Simulation summary

Compound  Space group  Case  Functional  Remark  ΔE_sub [eV]
LiZnPO4  I-4  Sn substituting for P, 1 in 5  DFT (PBEsol)  -  7.0
As8Ga3In5  R3  Pb-for-Ga substitution (Pb(Ga)), 1 out of 6  BEEF-vdW  doubtful: it includes the strain energy of another functional's geometry  0.7